Relaxed structures from a DFT study of these cases:
- C on O's site with added H near the interface of amorphous HfO2 on amorphous In3GaZn2O8
- C on O's site near the interface of amorphous HfO2 on amorphous In3GaZn2O8

They can include metastable forms and reference structures, such as a clean host or a free molecule. Learned potentials proposed many of the starting structures, and made any amorphous part.

A periodic cell (CGa10HHf40In30O159Zn20, net moment 1 μB), relaxed in HSE06:
261
Lattice="11 0 0 0 11 0 0 0 26.6804" pbc="T T T"
O 4.338 5.787 0.325
In 1.717 9.248 0.265
O 5.045 0.033 0.531
O 3.477 8.293 0.717
Ga 0.83 4.082 0.754
O 10.504 5.397 0.915
In 9.636 1.83 0.959
Zn 5.066 1.891 1.112
O 0.408 7.787 1.115
O 7.029 5.313 1.429
Zn 6.9 7.4 1.423
O 7.425 9.676 1.47
O 8.854 7.359 1.563
In 9.605 9.402 1.792
In 1.898 0.947 1.938
O 0.599 2.595 1.912
O 0.693 10.218 1.893
O 1.938 5.071 1.966
In 4.849 9.525 1.961
In 3.658 6.532 2.106
Zn 7.211 0.417 2.308
O 3.558 2.155 2.437
In 8.895 5.274 2.352
Ga 0.73 6.464 2.401
O 9.229 0.415 2.482
O 6.444 2.29 2.521
Zn 5.941 4.137 2.451
O 9.169 3.212 2.769
O 5.375 7.632 2.756
O 3.106 10.413 2.921
Zn 3.023 3.824 3.27
O 2.113 7.367 3.262
O 4.603 5.044 3.442
O 5.762 10.708 3.552
O 10.486 5.982 3.653
In 1.516 9.258 3.687
Zn 4.204 0.847 3.85
O 10.242 9.101 3.88
Zn 7.766 2.446 3.984
In 0.002 3.349 4.001
O 7.885 5.628 4.241
O 0.651 1.275 4.298
In 9.923 0.12 4.52
In 5.753 6.586 4.665
In 9.216 7.391 4.667
O 1.847 3.99 4.755
O 7.261 8.104 4.862
O 7.992 0.68 4.952
In 6.615 9.94 5.33
O 3.456 1.307 5.511
O 9.791 3.671 5.629
O 7.055 3.096 5.696
O 3.812 6.907 5.665
O 1.824 9.304 5.735
Ga 8.077 4.656 5.856
In 1.514 1.089 6.242
In 2.597 5.254 6.22
O 4.719 9.704 6.32
O 6.308 5.523 6.357
O 10.631 0.006 6.517
O 9.879 7.902 6.549
Ga 3.328 8.468 6.505
Ga 4.241 0.396 6.921
Zn 5.499 3.595 6.896
In 7.604 1.419 6.969
Zn 0.296 9.145 6.969
O 7.412 10.354 7.216
O 5.547 1.567 7.405
O 3.828 4.272 7.51
O 8.809 5.288 7.452
O 1.004 5.502 7.462
In 10.572 3.954 7.648
O 2.717 0.262 7.917
O 0.842 2.228 7.895
Ga 9.141 7.019 7.943
O 9.075 2.297 8.066
Zn 6.349 6.045 8.183
O 2.795 8.1 8.231
In 10.293 0.559 8.549
O 7.533 7.528 8.746
O 6.324 4.081 8.819
O 0.455 9.744 8.849
Zn 1.461 6.713 8.957
In 7.019 9.618 9.096
Zn 2.138 1.89 9.32
O 10.408 7.009 9.285
Zn 5.423 1.299 9.424
In 2.588 9.749 9.536
In 4.286 4.457 9.567
O 5.017 10.365 9.581
O 7.288 1.26 9.722
In 8.023 3.366 9.742
O 9.018 10.023 9.733
O 10.049 4.235 9.769
O 3.98 2.435 9.868
O 5.266 6.403 9.855
O 2.636 5.681 10.231
Ga 10.488 8.789 10.255
O 10.45 1.155 10.498
O 2.31 0.422 10.738
O 1.309 8.058 10.711
Ga 9.799 5.893 10.776
In 6.997 7.005 11.024
O 1.653 2.959 11.143
In 8.533 0.572 11.23
O 8.032 5.239 11.184
In 3.783 7.153 11.168
O 6.623 9.024 11.174
O 9.161 7.651 11.325
In 10.634 3.004 11.523
Ga 5.154 10.107 11.541
O 3.565 9.121 11.562
O 8.578 2.682 11.714
Zn 0.754 0.366 11.849
In 3.521 1.913 11.894
O 3.974 4.103 12.043
In 1.991 4.796 12.074
O 10.781 9.688 12.092
O 5.387 0.868 12.208
O 10.873 5.23 12.167
O 5.389 6.699 12.589
In 1.316 8.335 12.786
H 5.967 2.845 12.917
Zn 8.127 4.124 12.965
O 8.046 10.706 13.01
In 9.108 8.798 13.074
O 10.848 1.524 13.152
O 2.559 6.591 13.191
Ga 4.947 5.02 13.296
C 6.336 3.671 13.52
O 2.627 1.02 13.567
O 5.221 9.861 13.685
O 1.258 3.942 13.95
O 10.697 7.503 13.869
Zn 5.867 8.038 13.98
O 7.729 7.747 14.099
Hf 6.378 0.424 14.208
Zn 3.387 10.381 14.329
O 9.25 4.625 14.434
Hf 0.013 5.601 14.379
Zn 9.803 0.754 14.692
Hf 1.204 2.05 14.682
O 2.237 8.786 14.655
O 4.336 5.32 15.043
O 5.209 1.929 15.119
O 8.091 0.462 15.383
Hf 3.135 7.018 15.35
O 0.502 10.97 15.397
Zn 8.329 6.743 15.566
O 10.454 2.456 15.663
O 4.894 7.994 15.677
Hf 5.802 3.901 15.793
O 1.507 5.915 15.844
O 2.476 2.395 16.241
O 5.888 10.785 16.196
O 6.979 5.442 16.334
O 10.031 5.977 16.266
O 3.133 10.728 16.29
O 7.489 2.818 16.407
Hf 9.262 3.881 16.434
Hf 1.376 9.757 16.676
Hf 4.349 1.21 16.867
O 7.645 7.94 17.064
Hf 5.817 8.948 17.203
Hf 7.788 0.932 17.313
O 4.709 3.394 17.343
O 2.49 7.848 17.267
O 10.804 8.315 17.387
O 0.132 4.123 17.607
Hf 0.654 6.442 17.655
O 9.47 10.701 17.674
Hf 1.999 3.328 17.918
O 8.637 4.676 18.214
O 5.955 1.279 18.343
O 9.251 2.092 18.254
Hf 7.093 6.036 18.325
Hf 9.043 8.825 18.347
O 5.312 7.407 18.428
O 4.5 9.915 18.525
O 7.225 10.026 18.528
O 1.295 10.696 18.475
O 3.374 1.921 18.686
O 2.186 5.19 18.717
O 0.901 2.147 19.136
Hf 10.487 0.582 19.235
O 5.984 4.829 19.305
Hf 10.048 3.693 19.44
Hf 3.628 8.162 19.396
Hf 5.259 3.013 19.462
O 10.691 5.899 19.508
O 8.345 7.199 19.494
O 1.514 7.738 19.751
O 10.022 9.503 20.001
Hf 5.901 10.708 20.034
Hf 2.504 0.697 20.091
O 6.836 2.471 20.53
Hf 1.534 5.798 20.639
O 4.522 1.049 20.731
O 9.837 1.958 20.711
O 8.716 4.519 20.732
O 3.631 6.577 20.66
O 2.722 9.733 20.744
O 5.071 9.041 20.907
O 0.645 0.204 21.005
O 0.488 4.011 21.034
Hf 9.305 6.359 21.136
O 4.31 3.706 21.157
Hf 0.714 9.093 21.194
O 7.325 10.65 21.388
O 2.308 1.944 21.719
O 0.111 6.998 21.882
Hf 7.497 3.515 22.018
Hf 0.326 2.164 22.081
O 8.054 7.622 22.104
Hf 4.393 5.508 22.236
O 6.411 5.23 22.393
O 2.26 5.65 22.537
Hf 3.906 9.156 22.601
Hf 4.161 2.162 22.659
Hf 8.219 9.537 22.667
O 1.969 8.577 22.822
O 10.233 9.418 22.798
O 4.211 0.051 23.125
O 8.855 5.363 23.077
O 6.198 2.377 23.268
O 8.9 2.628 23.288
O 4.798 7.388 23.275
O 4.038 4.062 23.64
O 0.604 0.693 23.723
O 0.428 3.264 23.82
Hf 7.27 6.599 23.805
Hf 1.353 6.882 23.824
O 7.29 8.658 24.265
O 8.623 10.923 24.25
O 3.214 1.84 24.565
Hf 9.72 4.226 24.558
Hf 7.542 1.712 24.679
Hf 10.52 10.263 24.691
O 3.753 9.218 24.849
O 6.142 0.205 24.944
O 10.938 5.925 24.907
O 5.763 5.818 25.004
O 2.814 6.322 25.043
O 0.595 8.521 25.24
Hf 4.133 0.133 25.27
Hf 1.173 1.915 25.262
O 8.038 3.519 25.487
O 8.424 6.255 25.479
Hf 3.85 4.349 25.607
Hf 4.494 7.407 25.592
Hf 7.302 9.905 26.078
O 10.851 0.586 26.193
O 10.595 3.132 26.209
O 9.305 9.162 26.217
O 2.162 3.526 26.279
Zn 6.757 4.695 26.308
O 5.265 3.2 26.41
Hf 10.03 7.122 26.364
O 2.38 0.304 26.507
O 7.958 0.973 26.629
O 6.05 8.314 26.553

A periodic cell (CGa10HHf40In30O159Zn20, charge -1), relaxed in HSE06:
261
Lattice="11 0 0 0 11 0 0 0 26.6804" pbc="T T T"
O 4.336 5.779 0.323
In 1.718 9.242 0.259
O 5.038 0.032 0.533
O 3.475 8.287 0.722
Ga 0.832 4.079 0.753
O 10.507 5.395 0.918
In 9.635 1.828 0.958
Zn 5.067 1.889 1.111
O 0.404 7.787 1.115
O 7.032 5.311 1.431
Zn 6.901 7.399 1.42
O 7.425 9.671 1.467
O 8.854 7.356 1.564
In 9.607 9.399 1.791
In 1.901 0.945 1.939
O 0.603 2.594 1.914
O 0.698 10.216 1.892
O 1.939 5.068 1.967
In 4.852 9.523 1.96
In 3.662 6.529 2.105
Zn 7.216 0.419 2.297
O 3.561 2.156 2.438
In 8.898 5.275 2.358
Ga 0.732 6.464 2.398
O 9.233 0.412 2.482
O 6.447 2.292 2.523
Zn 5.943 4.138 2.452
O 9.172 3.212 2.774
O 5.378 7.63 2.755
O 3.112 10.413 2.923
Zn 3.03 3.823 3.276
O 2.115 7.366 3.259
O 4.607 5.045 3.444
O 5.771 10.711 3.546
O 10.49 5.989 3.653
In 1.519 9.257 3.685
Zn 4.212 0.845 3.853
O 10.246 9.106 3.878
Zn 7.765 2.452 3.993
In 0.012 3.351 4.005
O 7.891 5.636 4.244
O 0.662 1.277 4.296
In 9.93 0.126 4.524
In 5.764 6.597 4.668
In 9.224 7.398 4.673
O 1.857 4.003 4.76
O 7.271 8.12 4.847
O 8.002 0.695 4.958
In 6.628 9.955 5.33
O 3.473 1.318 5.511
O 9.807 3.695 5.628
O 7.068 3.11 5.707
O 3.824 6.926 5.654
O 1.831 9.316 5.728
Ga 8.088 4.67 5.866
In 1.531 1.086 6.243
In 2.618 5.269 6.226
O 4.73 9.721 6.308
O 6.325 5.547 6.364
O 10.642 0.017 6.516
O 9.889 7.92 6.548
Ga 3.339 8.486 6.501
Ga 4.258 0.41 6.931
Zn 5.514 3.61 6.921
In 7.615 1.431 6.992
Zn 0.313 9.154 6.98
O 7.427 10.364 7.211
O 5.559 1.583 7.412
O 3.849 4.307 7.526
O 8.828 5.311 7.453
O 1.025 5.532 7.459
In 10.602 3.978 7.646
O 2.73 0.261 7.909
O 0.871 2.247 7.884
Ga 9.152 7.043 7.95
O 9.103 2.325 8.054
Zn 6.351 6.074 8.194
O 2.804 8.116 8.221
In 10.319 0.58 8.552
O 7.545 7.564 8.739
O 6.34 4.1 8.815
O 0.48 9.766 8.846
Zn 1.487 6.729 8.975
In 7.044 9.66 9.11
Zn 2.154 1.902 9.325
O 10.43 7.04 9.279
Zn 5.442 1.317 9.452
In 4.304 4.479 9.6
In 2.616 9.752 9.55
O 5.034 10.377 9.577
O 7.318 1.257 9.684
In 8.057 3.409 9.721
O 9.049 10.055 9.729
O 10.1 4.264 9.753
O 3.992 2.452 9.858
O 5.284 6.429 9.861
O 2.65 5.705 10.252
Ga 10.511 8.82 10.262
O 10.491 1.192 10.489
O 2.336 0.439 10.727
O 1.325 8.091 10.714
Ga 9.833 5.924 10.77
In 7.023 7.045 11.026
O 8.066 5.284 11.117
In 8.566 0.621 11.226
O 1.685 2.983 11.163
In 3.815 7.148 11.222
O 6.662 9.07 11.191
O 9.19 7.688 11.326
In 10.656 3.046 11.525
O 3.598 9.128 11.564
Ga 5.173 10.132 11.555
O 8.6 2.73 11.668
Zn 0.791 0.396 11.859
In 3.537 1.943 11.903
O 4.036 4.143 12.019
In 2.042 4.805 12.119
O 10.806 9.72 12.096
O 5.393 0.905 12.166
O 10.909 5.258 12.157
O 5.443 6.72 12.593
In 1.312 8.35 12.798
H 6.013 2.836 12.9
Zn 8.027 4.154 12.926
O 8.107 10.782 13.021
O 10.829 1.547 13.128
In 9.113 8.848 13.072
O 2.58 6.625 13.185
Ga 5.148 4.962 13.258
O 2.579 1.018 13.542
C 6.367 3.524 13.672
O 5.243 9.95 13.694
O 10.69 7.518 13.868
O 1.248 3.946 13.96
Zn 5.876 8.11 13.965
O 7.736 7.798 14.095
Hf 6.35 0.574 14.231
Zn 3.386 10.405 14.335
O 9.218 4.669 14.402
Hf 10.99 5.607 14.371
Zn 9.744 0.76 14.615
Hf 1.157 2.044 14.69
O 2.237 8.787 14.662
O 4.375 5.332 14.994
O 5.024 1.837 15.195
Hf 3.164 6.988 15.319
O 8.059 0.5 15.385
O 0.454 10.968 15.385
Zn 8.307 6.716 15.517
O 10.379 2.471 15.62
O 4.895 8.017 15.656
Hf 5.782 3.835 15.751
O 1.505 5.932 15.825
O 5.917 10.79 16.246
O 2.379 2.323 16.276
O 7.019 5.383 16.31
O 10.019 5.968 16.267
O 3.105 10.68 16.298
Hf 9.2 3.889 16.406
O 7.437 2.785 16.5
Hf 1.343 9.744 16.652
Hf 4.315 1.141 16.94
O 7.633 7.913 17.053
Hf 5.816 8.941 17.196
Hf 7.762 0.903 17.327
O 2.503 7.829 17.292
O 4.607 3.329 17.356
O 10.799 8.292 17.384
O 0.125 4.101 17.592
Hf 0.647 6.415 17.639
O 9.453 10.668 17.673
Hf 2.006 3.301 17.929
O 8.634 4.653 18.22
O 9.244 2.052 18.277
Hf 7.083 6.008 18.286
Hf 9.032 8.793 18.34
O 5.941 1.247 18.398
O 5.293 7.392 18.41
O 4.482 9.911 18.525
O 1.272 10.674 18.475
O 7.216 9.985 18.558
O 3.337 1.885 18.74
O 2.167 5.185 18.718
O 0.876 2.133 19.15
Hf 10.471 0.557 19.232
O 5.959 4.813 19.265
Hf 3.592 8.14 19.343
Hf 5.23 3.002 19.442
Hf 10.045 3.663 19.421
O 10.677 5.88 19.508
O 8.325 7.166 19.483
O 1.484 7.72 19.754
O 10 9.468 20.009
Hf 5.893 10.691 20.048
Hf 2.481 0.665 20.117
O 6.806 2.481 20.542
Hf 1.517 5.782 20.63
O 3.614 6.575 20.649
O 9.82 1.936 20.724
O 8.719 4.493 20.736
O 2.708 9.7 20.742
O 4.506 1.023 20.761
O 5.069 9.031 20.916
O 0.624 0.178 21.016
O 0.479 3.994 21.038
O 4.28 3.697 21.146
Hf 9.291 6.339 21.115
Hf 0.695 9.066 21.191
O 7.321 10.657 21.406
O 2.292 1.921 21.739
O 0.092 6.979 21.888
Hf 7.489 3.505 22.017
Hf 0.308 2.154 22.078
O 8.046 7.609 22.099
Hf 4.379 5.497 22.213
O 6.398 5.222 22.381
O 2.252 5.639 22.533
Hf 4.153 2.149 22.65
Hf 3.897 9.138 22.585
Hf 8.212 9.523 22.665
O 1.956 8.561 22.826
O 10.224 9.403 22.809
O 4.195 0.031 23.132
O 8.838 5.347 23.082
O 6.19 2.37 23.281
O 8.894 2.613 23.298
O 4.785 7.374 23.277
O 4.034 4.057 23.632
O 0.596 0.682 23.729
O 0.419 3.254 23.823
Hf 7.262 6.587 23.796
Hf 1.345 6.867 23.816
O 7.281 8.645 24.265
O 8.613 10.909 24.259
O 3.212 1.833 24.567
Hf 9.713 4.216 24.556
Hf 7.534 1.705 24.681
Hf 10.512 10.254 24.691
O 6.135 0.194 24.947
O 10.931 5.915 24.908
O 3.737 9.206 24.858
O 5.759 5.808 25.003
O 2.806 6.311 25.046
O 0.587 8.511 25.244
Hf 4.125 0.121 25.265
Hf 1.168 1.908 25.26
O 8.037 3.51 25.497
O 8.416 6.255 25.481
Hf 3.85 4.342 25.597
Hf 4.487 7.398 25.586
Hf 7.299 9.896 26.073
O 10.844 0.581 26.197
O 10.594 3.129 26.214
O 9.301 9.155 26.22
O 2.161 3.521 26.277
Zn 6.757 4.694 26.309
O 5.265 3.197 26.409
Hf 10.027 7.115 26.361
O 2.375 0.299 26.507
O 7.949 0.968 26.638
O 6.043 8.309 26.554

A periodic cell (Ga10Hf40In30O160Zn20), relaxed in r2SCAN:
260
Lattice="11 0 0 0 11 0 0 0 26.6804" pbc="T T T"
O 4.306 5.681 0.294
In 1.715 9.238 0.283
O 5.072 10.919 0.46
Ga 0.797 4.059 0.731
O 3.469 8.22 0.724
In 9.586 1.782 0.936
O 10.478 5.361 0.852
Zn 5.068 1.798 1.039
O 0.393 7.738 1.117
O 6.948 5.217 1.412
Zn 6.871 7.313 1.36
O 8.815 7.283 1.447
O 7.423 9.616 1.449
In 9.62 9.32 1.825
O 0.545 2.576 1.853
O 0.751 10.156 1.949
O 1.909 5 2.016
In 4.863 9.476 1.986
In 1.858 0.941 2.138
In 3.665 6.447 2.091
In 8.86 5.276 2.3
Zn 7.263 0.296 2.38
O 3.583 2.142 2.401
Ga 0.735 6.446 2.433
O 9.27 0.364 2.491
O 6.371 2.137 2.525
Zn 5.933 4.011 2.506
O 9.112 3.195 2.684
O 5.42 7.558 2.748
O 3.205 10.415 3.019
Zn 2.996 3.749 3.318
O 2.151 7.276 3.339
O 4.582 4.963 3.502
O 5.871 10.565 3.62
O 10.513 5.835 3.665
Zn 4.421 0.886 3.813
In 1.606 9.209 3.776
Zn 7.843 2.303 3.879
In 10.958 3.428 3.916
O 10.246 8.993 3.879
O 7.847 5.716 4.144
O 0.857 1.311 4.176
In 10.112 0.092 4.562
In 5.791 6.504 4.614
O 1.866 3.822 4.928
In 9.318 7.31 4.921
O 8.139 0.631 4.98
O 3.954 1.703 5.482
O 7.063 3.055 5.479
O 7.156 7.922 5.532
In 6.74 9.928 5.459
O 9.756 3.662 5.613
Ga 8.072 4.663 5.734
O 4.032 7.024 5.835
O 1.977 9.274 5.82
In 1.798 1.758 6.098
In 2.702 5.391 6.147
Zn 5.292 3.377 6.275
O 6.375 5.328 6.387
O 10.905 0.473 6.535
O 9.948 8.503 6.547
O 4.823 9.908 6.493
Ga 3.491 8.6 6.641
O 9.155 5.912 6.782
In 7.765 1.547 6.926
Ga 4.479 0.67 6.999
Zn 0.464 9.587 6.968
O 3.886 4.149 7.293
O 7.491 10.527 7.335
O 1.137 5.849 7.383
Zn 6.5 6.961 7.39
In 10.621 4.356 7.519
O 5.765 1.839 7.623
O 2.827 0.722 7.772
O 1.009 2.723 7.901
Ga 9.36 7.42 7.878
O 9.133 2.6 8.057
O 2.981 8.353 8.461
In 10.666 1.123 8.552
O 7.749 7.779 8.658
O 0.649 10.154 8.87
O 5.417 6.74 8.993
Zn 1.67 6.827 8.966
In 4.79 4.647 9.129
O 10.594 7.528 9.225
In 7.059 9.843 9.211
Zn 2.332 2.46 9.343
In 2.792 10.279 9.371
O 9.987 4.811 9.521
O 4.962 10.662 9.621
Zn 5.579 1.565 9.752
In 8.328 3.385 9.843
O 7.444 1.352 10.008
O 4.171 2.81 9.962
O 6.745 4.689 10.007
O 3.182 5.731 9.982
O 8.982 10.052 10.021
Ga 10.574 9.192 10.053
In 4.171 7.542 10.426
In 7.039 6.747 10.535
O 10.474 1.406 10.579
O 2.341 0.793 10.67
Ga 10.437 6.122 10.76
O 6.229 8.815 10.893
O 1.195 6.942 10.981
O 1.681 3.243 11.119
O 8.907 6.953 11.416
O 3.286 9.153 11.384
In 8.746 0.604 11.506
Ga 4.982 10.148 11.567
Zn 0.888 0.315 11.837
O 8.851 3.277 11.8
In 2.201 5.145 11.775
O 0.213 9.459 11.768
In 3.445 2.125 12.017
In 10.866 3.022 12.136
O 5.186 0.924 12.19
O 5.332 6.739 12.215
O 0.008 5.152 12.325
O 3.835 4.084 12.586
In 1.567 8.199 12.741
In 9.23 8.26 13.029
Zn 7.887 4.114 13.143
O 8.669 10.167 13.056
O 10.795 1.187 13.2
O 7.831 1.276 13.349
Ga 4.804 5.366 13.368
O 2.689 6.529 13.462
O 5.203 9.81 13.454
O 2.514 0.86 13.554
O 6.971 2.412 13.617
Zn 5.937 8.031 13.738
O 10.888 7.348 13.864
O 0.883 3.517 14.124
O 6.41 4.801 14.072
Hf 6.051 0.662 14.202
O 7.694 7.501 14.16
Hf 0.049 5.38 14.421
Zn 3.421 10.3 14.416
O 9.256 4.425 14.523
Zn 9.337 0.24 14.603
O 2.205 8.812 14.776
Hf 1.034 1.54 14.883
O 4.98 2.161 15.201
O 4.279 5.366 15.26
O 0.046 10.62 15.379
Hf 3.085 6.992 15.463
O 4.874 8.007 15.542
O 7.537 0.121 15.658
O 10.156 2.03 15.744
Zn 8.165 6.623 15.725
Hf 5.749 4.007 15.853
O 4.991 10.736 15.882
O 1.437 5.821 15.958
O 2.457 0.154 16.211
O 2.291 2.605 16.21
O 7.424 2.817 16.435
Hf 9.294 3.613 16.381
O 9.878 5.864 16.392
Hf 1.159 9.676 16.667
Hf 4.024 1.354 16.806
O 7.058 5.322 16.844
Hf 5.615 9.129 17.028
O 7.417 8.024 17.065
O 2.336 7.914 17.335
Hf 7.666 1.019 17.412
O 4.502 3.56 17.44
O 10.584 8.289 17.407
O 10.979 4.047 17.648
Hf 0.454 6.419 17.655
O 9.322 10.769 17.775
Hf 1.95 3.412 17.924
O 5.756 1.303 18.191
O 9.12 2.258 18.331
O 5.032 7.536 18.282
Hf 8.848 8.86 18.327
O 4.254 9.999 18.439
Hf 6.617 6.337 18.481
O 7.014 10.096 18.464
O 1.102 10.634 18.536
O 3.213 1.951 18.689
O 2.026 5.258 18.74
O 0.803 2.143 19.169
Hf 10.371 0.559 19.302
Hf 3.353 8.266 19.322
Hf 5.119 3.025 19.429
O 8.193 7.173 19.445
O 5.826 4.911 19.478
O 10.541 5.814 19.486
Hf 10.158 3.628 19.564
O 1.301 7.755 19.752
O 9.822 9.484 20.043
Hf 5.758 10.717 20.013
Hf 2.37 0.697 20.088
O 6.74 2.419 20.412
O 8.528 4.492 20.407
O 3.502 6.659 20.601
O 4.404 1.074 20.685
Hf 1.44 5.843 20.661
O 2.591 9.73 20.732
O 9.735 1.962 20.791
O 4.958 9.05 20.822
O 0.51 0.174 21.051
O 4.12 3.679 21.088
O 0.424 4.003 21.123
Hf 9.187 6.289 21.095
Hf 0.559 9.081 21.218
O 7.201 10.619 21.357
O 2.202 1.895 21.744
Hf 7.498 3.439 21.912
O 10.988 6.947 21.861
O 7.968 7.577 22.049
Hf 4.351 5.487 22.113
Hf 0.233 2.09 22.196
O 6.364 5.138 22.333
O 2.23 5.648 22.509
Hf 4.087 2.149 22.629
Hf 3.83 9.098 22.56
Hf 8.131 9.504 22.636
O 1.885 8.541 22.793
O 10.152 9.354 22.814
O 8.806 5.222 22.906
O 4.111 0.006 23.07
O 6.167 2.338 23.143
O 4.763 7.325 23.195
O 8.893 2.566 23.25
O 4.019 4.067 23.567
O 0.548 0.643 23.755
O 0.424 3.232 23.847
Hf 7.208 6.534 23.753
Hf 1.325 6.846 23.837
O 7.209 8.607 24.218
O 8.566 10.89 24.207
O 3.193 1.845 24.54
Hf 9.675 4.19 24.538
Hf 7.478 1.677 24.629
Hf 10.441 10.196 24.718
O 3.728 9.15 24.808
O 6.086 0.17 24.86
O 10.912 5.863 24.859
O 5.739 5.774 24.98
O 2.776 6.276 25.035
Hf 4.083 0.085 25.221
O 0.555 8.46 25.243
Hf 1.141 1.841 25.32
O 8.442 6.183 25.341
O 7.965 3.498 25.416
Hf 3.817 4.26 25.547
Hf 4.465 7.346 25.58
Hf 7.23 9.884 26.067
O 10.811 0.493 26.224
O 10.529 3.068 26.162
O 9.233 9.104 26.166
O 5.247 3.074 26.29
O 2.118 3.503 26.254
Zn 6.674 4.605 26.302
Hf 10.013 7.087 26.32
O 2.367 0.276 26.456
O 6.03 8.241 26.524
O 7.901 0.936 26.57
